Computed values

At the r2SCAN+rVV10 level, the band of the O-H stretch of hydrogen-bonded OH bonded to Si (one mode per cell) at the reacting site after the step O-H* + RuCp2 → O-Ru(C5H5)* + CpH on (101)-oriented alpha-cristobalite SiO2 with 4.9 Q3 Si-OH surface sites per nm² (1.6 nm² cell) (remark: the product may have lower forms) shows a mean length of the stretching bonds of 0.977 Å, a Cartesian force constant between the bond's two atoms (along the bond) of 43.5 eV/Å² and a hydrogen-bond length from H to O of 2.10 Å.